1. amorphous HfO2 with 6.7 OH per nm², Hf atom (bonded to 4 O, and to 3 O of the surface) of intact adsorbed Hf(OMe)4, coverage 0.84 per nm²: PBEsol ΔSCF on r2SCAN+rVV10 geometries (remark: its lab check passed, but had no case like this; one small patch, and a learned potential made the glass; its calibration, in a metal, may not carry over; less sure for a transition metal in a compound) core-level Hf 4f7/2 binding energy (from the vacuum level of the adsorbate-free surface, calibrated to one measured line) 20.87 eV
2. gas-phase reaction TiCl3(OCH2CF3) → TiCl3 + OCH2CF3: r2SCAN-D4//PBE0-D3(BJ) (remark: not checked against measurements) bond dissociation enthalpy at 298 K 396.9 kJ/mol
3. monoclinic HfO₂ (P21/c) alloyed with Ti at 6.25% of the metal sites, polar-phase (001) in-plane lattice, ε∥ = -1%, this phase in its lowest-energy epitaxial orientation, single quasirandom Hf₃₀Ti₂O₆₄ supercell: r2SCAN (remark: not checked against measurements) energy relative to the polar Pca21 film -55.7 meV per formula unit
4. a-TiO₂ with an OH site density of 4.1 sites/nm², reaction O-H* + HfCl4 → O-HfCl3* + HCl at a full inhibitor layer of 3-hexyne (bound by hexyne + H* → C6H11*; 2.7 per nm²), less one molecule per cell,, 1.46 nm² periodic slab, gas held at 10 Pa: transition-state theory on rev-vdW-DF2//r2SCAN+rVV10 (remark: not checked against measurements; one patch of a glass that a learned potential made; the separated products may be too high; with estimated vibrations) Arrhenius activation energy of desorption of the gaseous product (250 °C) 0.48 eV, log10 of the rate constant of desorption of the gaseous product in s⁻¹ (250 °C) 11.2
5. Mo(110)/a-SiO₂/Mo(110) MIM structure with 1.8 added oxygen atoms per nm², model's only Si atom bonded to four Mo and two O in the amorphous SiO2 in a stack: PBEsol on r2SCAN geometries (remark: atoms' shifts narrowly missed their lab check; one small model of the interface; the stack has a lower, rebuilt form; the shift's zero is unsure by a few tenths of an eV; the frozen core made Si's shifts 12% too large in test molecules) initial-state Si 2p binding-energy shift (relative to the mean line 3 to 5.5 Å from the metal in the amorphous SiO2) -0.88 eV
6. gaseous SiH(OSiH3)⁺, doublet, cation of: hydrido(siloxo)silicon: ωB97X-D3(BJ) Si-H distance (center to ligand) 1.507 Å, Si-O distance (center to ligand) 1.547 Å, H-Si-O angle (at the central atom) 115 degrees
7. B2 PdCu (Pm-3m), r2SCAN structure: LAK product ρλ of resistivity and mean free path (constant mean free path) 11.0 ×10⁻¹⁶ Ω m²
8. iPrOH adsorbed on bare Ir(111), non-dissociative adsorption, θ = 0.98 nm⁻²: r2SCAN+rVV10 net Bader charge on the adsorbate 0.10 e, work function change on adsorption -1.11 eV
9. bare Mo(110), etch step CF4(g) → CF3 (on 3 Mo) + F (on 3 Mo) (CF4 breaking its C-F bond), 1.12 nm² cell: r2SCAN+rVV10 (remark: not checked against measurements) activation barrier (from the adsorbed state) 1.17 eV, transition-state energy (relative to the separated reactants) 0.96 eV, reverse barrier 3.14 eV, overall barrier (largest rise from any state to a later one) 1.17 eV
10. product complex of the gas-phase reaction Hf(N(CH3)2)3Cp + Si(OH)(NH2)3 → Hf(OSi(NH2)3)(N(CH3)2)3 + CpH, singlet; second reactant: a molecular model of a silanol on nitride; surface modeled: silicon nitride: PBE0-D3(BJ)//ωB97X-D3(BJ) (remark: not checked against measurements) enthalpy at 298 K relative to the separated reactants -41.6 kJ/mol
11. one extra Ga atom in amorphous SiC:H containing 42% H, charge state 0, averaged over the lowest-energy site in each cell: PBEsol on r2SCAN geometries (remark: not checked against measurements; the glass is a bond-switching model) solution energy (against bulk Ga) 1.79 eV, solution energy (against a free Ga atom) -1.28 eV
12. Ir(acac) + HI → IrH(acac)I (oxidative addition, gas phase), acac: acetylacetonate: ωB97X-D3(BJ) Hirshfeld charge on the Ir in the product 0.24 e
13. fluorinated bixbyite Y₂O₃(111) slab with 9.3 F atoms per nm² of surface: HSE06 ΔSCF on r2SCAN+rVV10 geometries (remark: its lab check passed, but had no case like this; one of several forms of this termination; its calibration, in a metal, may not carry over) core-level Y 3d5/2 binding energy (interior line, about 4 Å deep, from the vacuum level, calibrated to one measured line) 160.80 eV
14. amorphous indium gallium zinc oxide with an atomic ratio of In:Ga:Zn = 10:1:1, O atom (bonded to 2 In and 1 Ga at 1.81 to 2.16 Å), quenched structure 4, no defects: LAK on r2SCAN geometries (remark: such values missed their lab check; a learned potential made the glass) quadrupole coupling C_Q of ¹⁷O 3.77 MHz
15. gaseous SnBrI⁺, doublet, cation of: bromoiodotin: ωB97X-D3(BJ) Sn-Br distance 2.529 Å, Sn-I distance 2.754 Å, Br-Sn-I angle 70 degrees
16. O⁻ formation from gas-phase LuO by electron attachment with loss of atomic Lu: ωB97M-V//ωB97X-D3(BJ) (remark: not checked against measurements; includes a large, rough spin-orbit shift; an atom's spin-orbit lowering may be too small) thermochemical threshold energy at 0 K 5.03 eV